Calculated properties

N vacancy near the interface of SiO2 on Si3N4 (model 2), 4.9 Å into the amorphous Si3N4 from interface 2, at a site bonded to 3 Si by TASK (remark: one site in one model; not converged with the cell's size; the same calculation in HSE06 missed its lab check) => transition level above valence band of amorphous Si3N4 (-1/-3) 3.35 eV